Simulation summary

PtCoSi (F-43m) was studied in HSEsol (remark: without LO-TO splitting), where its highest-frequency Γ mode without LO–TO splitting equals 400 cm-1.